DFT results

Y6IrSi2 [P-62m]
functional: r2SCAN
color coordinate L*: 69
CIELAB a*: 2
b* (CIELAB color): -4
colour coordinate C* (CIELAB): 4

Ba2MgBi2 [Cmc21]
functional: r2SCAN+rVV10 shifted to the HSE06 gap
n (E ∥ a, λ = 589 nm): 3.84
real part of the refractive index for E ∥ b at 589 nm: 4.25
refractive index along the c axis at 589 nm: 4.23

LiTl2MnBr5 [Cmc21]
functional: r2SCAN+U+rVV10
electric field gradient Vzz at Li: 0.091 ×10²¹ V/m²
asymmetry parameter η of the Li EFG tensor: 0.52
Li quadrupolar coupling constant CQ (absolute value): 0.088 MHz
max. NQR freq. (Li): 0.046 MHz
electric field gradient Vzz at Mn: -1.84 ×10²¹ V/m²
asymmetry parameter η of the Mn EFG tensor: 0.90

Tl6MnBr8 [Fm-3m]
functional: r2SCAN+U+rVV10
computed energy gap: 2.55 eV

La3Co4Si4 [I-43m]
functional: r2SCAN
electric field gradient Vzz at La: -30.9 ×10²¹ V/m²
asymmetry parameter η of the La EFG tensor: 0.00
La quadrupolar coupling constant CQ (absolute value): 154 MHz
max. NQR freq. (La): 32.9 MHz
electric field gradient Vzz at Co: 1.31 ×10²¹ V/m²
asymmetry parameter η of the Co EFG tensor: 0.00

C14H9F3N4O [P-1]
functional: r2SCAN+rVV10 shifted to the HSE06 gap
principal index of refraction at λ = 589 nm with vibration direction 33° from c: 1.52
refractive index for 589 nm light polarised at an angle of 17° to the a-axis: 1.89
index of refraction at 589 nm along a principal axis tilted 26° from b: 2.23

Th2OsZn [P21/m]
functional: r2SCAN
color coordinate L*: 79
CIELAB a*: 2
b* (CIELAB color): 1
colour coordinate C* (CIELAB): 2

Mn3B4 [Immm]
functional: r2SCAN
net magnetic moment μ: 1.01 μB/atom

CuAlCr4Te8 [F-43m]
functional: r2SCAN+rVV10
Cr-projected spin moment magnitude from a calculation with spin-orbit coupling: 3.14 μ_B

CuPtGaO4 [Imma]
functional: r2SCAN+U
nearest-neighbour Ga–O distance: 1.99 angstrom
nearest-neighbour Pt–O distance: 2.04 angstrom
nearest-neighbour Cu–O distance: 2.05 angstrom

Cu3O2F2 [P21/c]
functional: r2SCAN
formation energy: -1.19 eV atom⁻¹

Zr3BS2 [C2/m]
functional: r2SCAN
C46: 31.6 GPa